DFT results

Formula & Space group & Theory & Remark & Enthalpy of formation [eV per atom] \\
\hline
InGaO3 & R3c & MACE-MPA-0 (machine-learned potential) & - & -1.83 \\
Sc$_{4}$Y$_{3}$N$_{7}$ & Cm & PET-OMAD-S (machine-learned potential) & - & -1.95 \\
ordered CdS$_{0.8}$Se$_{0.2}$ & R3m & LAK & doubtful: it includes the strain energy of another functional's geometry & -0.89 \\
Sn$_{2}$HfBa$_{3}$S$_{9}$ & Cmmm & r²SCAN & - & -1.47 \\
SnSiP2 & R3m & LDA & doubtful: it includes the strain energy of another functional's geometry & 0.01 \\
TiTeO$_{4}$ & Cmmm & GGA-PBE & - & -1.88 \\
CrKNa$_{2}$F$_{6}$ & Fm$\bar{3}$m & GGA-PBEsol & - & -2.61 \\
Li8VO5F & P63 & PBE+U & - & -2.30 \\